First-principles data

DFT (r2SCAN) predicts that Cu1 Ti2 Zr1 (Immm) has a spontaneous magnetization of 0.29 T and a degree of spin polarisation at the Fermi energy of 3 %.